At the DFT-HSE06 level, Hf3Te [I-4, no. 82] (remark: doubtful: it includes the strain energy of another functional's geometry) shows an enthalpy of formation of -0.43 eV/atom. According to SG4, Ti2PdN [P63/mmc] (remark: doubtful: it includes the strain energy of another functional's geometry) has an enthalpy of formation of -1.22 eV/atom.